Simulation summary

Formula	Space group	Method	Electronic band gap at the HSE06 level [eV]
monoclinic V₂TiLi₂O₅	C2/m	HSE06	1.32
EuCN2	Pnnm	HSE06	2.52
monoclinic MnNiCu₂O₄	P2/m	HSE06	0.84
rhombohedral MnNi₄O₅	R-3m	HSE06	3.77
rhombohedral Gd₄C₂NF	R-3m	HSE06	0.16
monoclinic Fe₂CuO₄	Cm	HSE06	1.22
rhombohedral PtF₆	R-3	HSE06	1.25
rhombohedral Cr₄Na₃O₁₂	R3	HSE06	3.05
rhombohedral FeMoS₃O₁₂	R3	HSE06	0.96
tetragonal Ag₂Cs₂F₅	P4/mmm	HSE06	0.00
monoclinic AgRbF₅	P2₁	HSE06	2.44
rhombohedral TaNiBa₂O₆	R-3m	HSE06	3.16
rhombohedral Ni₄Mg₃O₈	R-3m	HSE06	2.54
monoclinic Fe₂Mn₅Cd₂S₁₀	C2	HSE06	2.11
Na3MgMnO5	Cm	HSE06	0.93
monoclinic CrAgF₅	C2/c	HSE06	1.99
triclinic MnCuF₅	P-1	HSE06	2.55
triclinic Mn₂Na₃Sb₃O₁₂	P1	HSE06	3.05
Tl2Pb3Se4	P-3m1	HSE06	0.64
monoclinic Cr₃KS₅	C2/m	HSE06	1.51
hexagonal EuLaRbF₆	P-6	HSE06	3.24
rhombohedral NbLiO₂	R-3m	HSE06	2.47
rhombohedral CuLiO₂	R-3m	HSE06	2.38
orthorhombic Cr₂LiO₄	Pmc2₁	HSE06	0.81
rhombohedral FeMnBa₂O₆	R-3m	HSE06	2.27
monoclinic CoAgF₃	P2₁/m	HSE06	2.94
orthorhombic MnBaO₄	P2₁2₁2₁	HSE06	1.84
monoclinic FeCl₃	Cm	HSE06	1.67
1T-TiSeS	-	HSE06	0.18
orthorhombic IrNi₃Cs₄O₈	Amm2	HSE06	1.13